We ran DFT-PBEsol on Ca2BiSbO6 (R-3) and found that its compression modulus is 125 GPa.
We ran SevenNet-0 (machine-learned potential) on intermetallic V3Mo5 (P4/mmm) and found that its compression modulus is 237 GPa.
We ran DFT-PBEsol on Ir2Ni2GeSi (P4mm) and found that its compression modulus is 248 GPa.
When Ca2Zn2OSe2F2 (I4/mmm) is calculated with DFT-PBEsol, the compression modulus is 77 GPa.
We ran MACE-MPA-0 (machine-learned potential) on intermetallic FeCo2Mg4 (I4/mmm) and found that its compression modulus is 66 GPa.
When MgSiAs2 (Cm) is calculated with DFT-PBEsol, the compression modulus is 60 GPa.
When CaCdGe (calcium cadmium germanide) (P4/nmm) is calculated with PET-MAD-S 1.6 (machine-learned potential), the compression modulus is 53 GPa.
We ran PET-OMAD-S (machine-learned potential) on HfPdSi (hafnium palladium silicide) (P-6m2) and found that its compression modulus is 159 GPa.